| crystal | system | theory | remark | result |
|---|---|---|---|---|
| TaN(001)–amorphous Al2O3–TaN(001) junction with O added at an areal density of 4.8 nm⁻² | Ta atom (bonded to 1 O at 1.81 Å and 4 N at 2.10 to 2.25 Å; 0.5 Å outside the electrode's outer plane) in a stack | r2SCAN | one small model of the interface; the stack has a lower, rebuilt form | Bader charge of Ta (ground state) 2.49 e |
| oxygen vacancy near the a-HfO2/a-Al2O3 interface | 1.9 Å into the amorphous Al2O3 from interface 1, total charge +2, reaction: H in the O vacancy + H on a nearby anion → the vacancy + H2 | HSE06 | one path at one site in one model; not checked against measurements | forward barrier 0.54 eV; reverse barrier 0.12 eV; reaction energy (final less initial state) 0.41 eV |